First-principles data

compound & symmetry & system & theory & result & experimental value \\
\hline
ZrSn2S5Se & P3m1 & +1.6% biaxial strain in the (0001) plane, other dimensions held & rVV10 & theoretical smallest direct gap 1.103 eV & - \\
Sr2As2O2Te3 & C2/m & - & HSE & theoretical smallest direct gap 1.396 eV; arithmetic mean of the Voigt and Reuss shear moduli 16.75 GPa; VRH Young's modulus 41.72 GPa; Poisson's ratio (Hill) 0.245; longitudinal sound velocity v$_l$ (polycrystalline) 3.056 km s⁻¹; transverse elastic wave velocity in the polycrystal 1.775 km s⁻¹ & - \\
trigonal ordered Sn$_{0.5}$Ge$_{0.5}$ & P3m1 & - & HISS & theoretical smallest direct gap 0.420 eV & - \\
hexagonal gallium nitride & - & - & WC & theoretical smallest direct gap 1.869 eV & band gap 3.3 eV (0 K, direct) \\